Simulation summary

Task: estimate the r2SCAN + spin-orbit coupling result for NbIrS4 (#31).
Answer: valence spin splitting 0.00 meV, conduction spin splitting 0.00 meV and conduction spin splitting coefficient α 0.06 eV Å

Task: estimate the r2SCAN meta-GGA result for Ba3Pd8Bi (R3m).
Answer: electrons per atom (filled shells, Bi 6p) 3.3 and band centre from the Fermi level (filled shells, Bi 6p) -3.11 eV

Q: What does r2SCAN meta-GGA give for LaRhPtP2 (#129)?
A: The elastic constant (C11) is 224 GPa, the elastic constant (C12) is 119 GPa, the elastic constant (C13) is 117 GPa, the elastic constant (C33) is 237 GPa, the elastic constant (C44) is 81.2 GPa and the elastic constant (C66) is 67.3 GPa.

Task: estimate the r2SCAN meta-GGA result for BaPd4In2Sn (#166).
Answer: permittivity at 633 nm (ε1) -6.7 and permittivity at 633 nm (ε2) 9.6

Task: estimate the r2SCAN+rVV10 result for Sr2IrSbN (#123).
Answer: elastic constant (C11) 91.9 GPa, elastic constant (C12) 26.1 GPa, elastic constant (C13) 40.2 GPa, elastic constant (C33) 375 GPa, elastic constant (C44) 22.0 GPa and elastic constant (C66) 10.2 GPa

Task: estimate the r2SCAN meta-GGA result for SrIn6 (#125).
Answer: elastic constant (C11) 59.3 GPa, elastic constant (C12) 25.7 GPa, elastic constant (C13) 23.5 GPa, elastic constant (C33) 91.7 GPa, elastic constant (C44) 21.6 GPa and elastic constant (C66) 4.5 GPa

Q: What does r2SCAN+rVV10 give for RbSrAsS4 (P21/m)?
A: The field gradient Vzz (Rb) is 2.49 ×10²¹ V/m², the field gradient's asymmetry (Rb) is 0.93, the quadrupole coupling size (Rb) is 8.05 MHz, the highest NQR line (Rb) is 4.56 MHz, the field gradient Vzz (Sr) is -3.35 ×10²¹ V/m² and the field gradient's asymmetry (Sr) is 0.79.

Q: What does r2SCAN+U give for CaTaWO6 (#102)?
A: The shear modulus is 80.5 GPa, the Young's modulus is 211 GPa, the Poisson ratio is 0.31, the density is 7.40 g/cm³, the hydrostatic bulk modulus is 186 GPa and the universal anisotropy index is 1.4.

Task: estimate the r2SCAN+rVV10 result for RbGeI3 (#19).
Answer: mean Bader charge (Rb) 0.83 e, mean Bader charge (Ge) 0.77 e and mean Bader charge (I) -0.53 e

Q: What does r2SCAN meta-GGA give for Sc2Mg2InGa (#187)?
A: The shear modulus is 45.8 GPa, the Young's modulus is 111 GPa, the Poisson ratio is 0.22, the density is 4.27 g/cm³, the hydrostatic bulk modulus is 65.3 GPa and the universal anisotropy index is 0.05.

Task: estimate the r2SCAN meta-GGA result for ScW6Mo5 (Immm).
Answer: interband ε2 (3 eV) 22 and interband ε2 (5 eV) 21

Task: estimate the r2SCAN+rVV10 result for Cs2Sc2TeSe3 (#156).
Answer: hole mass (in the ab plane) 0.37 m_e

Task: estimate the r2SCAN meta-GGA result for Y2MnNi3Ga4 (#115).
Answer: nearest neighbours (Ni–Ga) 2.35 Å, nearest neighbours (Mn–Ga) 2.50 Å and nearest neighbours (Y–Ni) 3.05 Å

Task: estimate the r2SCAN shifted to the HSE06 gap result for BaGaON (#29).
Answer: refractive index at long wavelengths 2.10, electronic permittivity 4.42, refractive index at 589 nm 2.17, birefringence at long wavelengths 0.089, birefringence at 589 nm 0.098 and Abbe number 23

Q: What does r2SCAN meta-GGA give for Ba2TiVS6 (#164)?
A: The electron mass (in the ab plane) is 2.0 m_e and the electron mass (along c) is 6.6 m_e.

Task: estimate the r2SCAN+rVV10 shifted to the HSE06 gap result for CsScUS5 (#63).
Answer: refractive index at long wavelengths 2.31, electronic permittivity 5.32, refractive index at 589 nm 2.46, birefringence at long wavelengths 0.183, birefringence at 589 nm 0.325 and onset of direct absorption at 1 per μm 2.52 eV

Task: estimate the r2SCAN meta-GGA result for Sc5HfIn2 (Pbam).
Answer: electrons per atom (filled shells, In 5p) 2.8 and band centre from the Fermi level (filled shells, In 5p) -2.12 eV

Task: estimate the r2SCAN+U result for YNiNpO6 (#163).
Answer: energy above hull 32 meV/atom, density 6.76 g/cm³ and formation energy with spin-orbit coupling -2.807 eV/atom

Q: What does r2SCAN meta-GGA give for LaAuAl (#62)?
A: The electrons per atom (filled shells, Al 3p) is 2.3 and the band centre from the Fermi level (filled shells, Al 3p) is -2.29 eV.

Q: What does r2SCAN shifted to the HSE06 gap give for Nd3TaO7 (#20)?
A: The refractive index at long wavelengths is 2.02, the electronic permittivity is 4.07, the refractive index at 589 nm is 2.06, the birefringence at long wavelengths is 0.043, the birefringence at 589 nm is 0.048 and the Abbe number is 38.

Task: estimate the r2SCAN shifted to the HSE06 gap result for Pb2ZrF8 (#62).
Answer: refractive index at 589 nm (along a) 1.77, refractive index at 589 nm (along b) 1.79 and refractive index at 589 nm (along c) 1.79

Task: estimate the r2SCAN meta-GGA result for SrPtZnGe2 (#119).
Answer: electrons per atom (filled shells, Ge 4p) 3.4 and band centre from the Fermi level (filled shells, Ge 4p) -3.20 eV

Task: estimate the r2SCAN+rVV10 result for Bi2PoSe2 (#160).
Answer: calculated band gap 0.52 eV

Q: What does r2SCAN meta-GGA give for SrNbO2N (Ima2)?
A: The hole mass (along c) is 0.53 m_e, the hole mass (along b) is 4.8 m_e and the hole mass (along a) is 19 m_e.